Simulation summary

reaction Al(EtCp)(CH3)2* → Al(EtCp)(CH3)* + CH3* on Al-terminated NiAl(100) | harmonic transition-state theory on rev-vdW-DF2 (remark: this method missed its lab check on barriers) | log10 of the fraction of gas-phase collisions with the surface that lead to reaction at 300 °C: 0.0